Calculated properties

- rearranged form of amorphous HfO2 with F, then modified (O replaced by 2 F: 5.0 per nm²), recoil ejection of HfF5 from the surface, outward kick normal to the surface on all of HfF5 including shared ligands, 2 Hf-F and 4 F-Hf bonds to the surface, Hf 1.82 Å below the highest atom, A = 1.19 nm², T = 0 K: r²SCAN+rVV10 on r²SCAN geometries (remark: not checked against measurements; a learned potential made the glass) energy to remove a neutral HfF5 fragment to infinity without any relaxation 14.96 eV